First-principles data

When a neutral Co-on-V antisite in MgVCo2 [P4/mmm] (32-atom cell) is calculated with r2SCAN (remark: doubtful), the near-Fermi-level density of states (DOS, window half-width ≈ 0.4 eV) is 0.550 states/eV per atom, the spin polarization near E$_F$ is 19.13 %, the total spin magnetic moment of the cell is 14.24 μB and the largest atomic spin magnetic moment is 2.161 μB.

We ran SevenNet-l3i5 (machine-learned potential) on CGe$_4$Si$_3$ [Cm, #8] and found that its volume per atom is 19 Å3/atom.

We ran rVV10 on a sheet of MgO$_3$Sn$_2$ [Pmmn, #59] (layer count 2) and found that its IP is 4.5 eV.

When Al$_3$Ti$_4$ [Cmmm, #65] is calculated with vdW-DF-C09, the near-Fermi-level density of states (DOS, window half-width ≈ 0.4 eV) is 0.692 states/eV per atom.

When AsCuSr [P6$_3$/mmc, #194] is calculated with HSE06, the calculated largest eigenvalue gap in the neighborhood of the Fermi level is 0.538 eV and the calculated E$_{LUMO}$ − E$_{HOMO}$ is 0.538 eV.

When the (100) surface of Pt4Pd4Bi [I4/mmm] (16.9 Å film) is calculated with PBEsol, the vacuum work function is 4.9 eV.

When the CLa$_6$N$_2$ (0 0 1) surface [P-1, #2] (8.3-Å-thick slab) is calculated with MACE-MPA-0 (machine-learned potential) (remark: doubtful), the specific surface energy is 0.6 J/m^2.

We ran r²SCAN+rVV10 on an As-on-Se substitution (As$_{Se}$) in Ba$_2$O$_2$RuSe$_2$ [C2/m, #12] (25% As-doped) and found that its total spin magnetic moment of the cell is 3 μB and its largest atomic spin magnetic moment is 1.221 μB.

We ran PET-OMat-S (machine-learned potential) on a Nb-on-vanadium substitution (Nb$_{V}$) (site 2 of 3) in Ni$_3$RuSi$_5$V$_3$ [R3m, #160] (1/9 substitution) and found that its substitutional energy is 0.0 eV.

We ran DD-r²SCANH on fergusonite GdO$_4$Ta [C2/c, #15] and found that its calculated largest eigenvalue gap in the neighborhood of the Fermi level is 6.250 eV, its calculated E$_{LUMO}$ − E$_{HOMO}$ is 6.250 eV and its largest atomic spin magnetic moment is 6.954 μB.

When a Ga-on-Cd substitution (Ga$_{Cd}$) (site 3 of 3) in Cd$_3$SSe$_5$Zn$_3$ [P3m1, #156] (1/9 substitution) is calculated with optB88-vdW (remark: doubtful: it includes the strain energy of another functional's geometry), the substitutional energy is 0.7 eV.

When the AgCo$_4$Se$_8$ (0 0 1) surface [F-43m, #216] (10.0-Å-thick slab) is calculated with HSE12 (remark: doubtful: it includes the strain energy of another functional's geometry), the specific surface energy is 0.4 J/m^2.

When a neutral F vacancy (V$_{F}$) in F$_3$PdTl [Pm-3m, #221] (40-atom supercell, elemental reference states) is calculated with r²SCAN+SOC, the formation enthalpy is 3.1 eV.

We ran PBEsol on the AsGa$_4$InSb$_4$ (0 1 0) surface [Cm, #8] (4.3-Å-thick slab) and found that its IP is 4.9 eV.

We ran PET-OMAD-S (machine-learned potential) on the Bi$_2$La$_3$Te (0 0 1) surface [Immm, #71] (13.8-Å-thick slab) and found that its specific surface energy is 0.7 J/m^2.

When the Al$_3$Pd (1 0 0) surface [Pnma, #62] (10.1-Å-thick slab) is calculated with PBEsol, the calculated electronic band gap is 0.0 eV.

We ran r2SCAN on a neutral C vacancy (V$_{C}$) (site 2 of 2) in C$_2$Ge$_3$ [Imm2, #44] (calculated in a cell of 30 atoms) and found that its average outward displacement of the defect's nearest neighbors is -0.140 Å and its maximum change in position of a host atom is 0.596 Å.

When the CuSi$_4$Ti$_4$ (0 1 0) surface [C2/m, #12] (5.4-Å-thick slab) is calculated with LDA, the near-Fermi-level density of states (DOS, window half-width ≈ 0.2 eV) is 1.055 states/eV per atom.

When the Ga$_3$Zr$_5$ (1 0 1) surface [I4/mcm, #140] (9.5-Å-thick slab) is calculated with r2SCAN, the specific surface energy is 1.7 J/m^2.

When Bi$_3$In$_3$Se$_8$ [R-3m, #166] is calculated with v2-sregTM, the near-Fermi-level density of states (DOS, window half-width ≈ 0.4 eV) is 0.245 states/eV per atom.

We ran vdW-DF on the (10-10) surface of Y3Ag3Si2Ge [P-62m] (6.0 Å film) and found that its vacuum work function is 2.7 eV.

When AgBiLa$_2$ [P4/mmm, #123] is calculated with AM05, the near-Fermi-level density of states (DOS, window half-width ≈ 0.4 eV) is 0.908 states/eV per atom.

When the AuC$_2$Rb (1 1 0) surface [P4/mmm, #123] (15.8-Å-thick slab) is calculated with r2SCAN, the specific surface energy is 0.2 J/m^2.

When SnSi5Ge8 [Cm] is calculated with PBEsol (remark: doubtful: the gap is so narrow that the bands may be inverted), the hole effective mass (harmonic mean over directions) is 0.108 m_e.